Mg-Zr codoped zincblende AlN with 16.7% and 16.7% of the cations replaced, respectively, σ = 0, single SQS configuration, Al32Mg8Zr8N48 by HSE06 on r²SCAN+rVV10 geometries (remark: not checked against measurements) -> VBO vs. wurtzite phase, anion-site alignment -0.36 eV, CBM relative to wurtzite CBM (aligned at the anions) -0.35 eV